crystal; space group; case; theory; computed bandgap energy [eV]
intermetallic TiOsFeAl; F4̄3m, cubic; under biaxial strain of +3.6% in the (001) plane; HSE12s; 0.0
magnesium tantalum nitride Mg₂TaN₃; C2/c, monoclinic; under uniaxial strain of -0.75% in the [010] direction; LDA; 1.6
As1 Te1; Fm3̄m, cubic; applied [001]–[110] shear of +2.4%; LDA; 0.0
gold indium antimonide Au₁₂In₃Sb; Fmm2, orthorhombic; -; r2SCAN; 0.0
F1 O2 Se1 Tl1; P2₁/m, monoclinic; -; PBEsol0; 4.6
intermetallic PtNi₄; I4/m, tetragonal; under biaxial strain of +2.4% in the (001) plane; PBEsol; 0.0
nickel lead bromide NiPbBr₆; R3̄, rhombohedral; -; PBEsol+DMFT; 0.0
indium aluminum nitride In₂Al₃N₅; C2/m, monoclinic; (001) biaxial strain, ε_∥ = +2%, ε_⊥ = 0; HSE06; 3.0